cubic diamond (carbon), K_{C}
functional: DD-RSH-CAM
remark: this charge state isn't settled
d_min(K–C), q = +2: 1.97 angstrom
displacement of K from the lattice site in charge state +2: 0.15 angstrom

4H-silicon carbide, K_{Si}, at the 2a Wyckoff position with 4 C nearest neighbours, average distance 1.88 Å
functional: r²SCAN
d_min(K–C), q = -1: 2.31 angstrom
displacement of K from the lattice site in charge state -1: 0.16 angstrom
d_min(K–C), q = -2: 2.27 angstrom
displacement of K from the lattice site in charge state -2: 0.17 angstrom
d_min(K–C), q = -3: 2.35 angstrom
displacement of K from the lattice site in charge state -3: 0.02 angstrom